According to r2SCAN, BaMgTeSe [Pm] has a density of 4.862 g/cm³, a mean distance to the nearest neighbour of 2.928 Å, a lattice constant a of 7.787 Å, a lattice constant b of 4.282 Å, a lattice constant c of 7.868 Å and a β of the conventional cell of 106.5 °.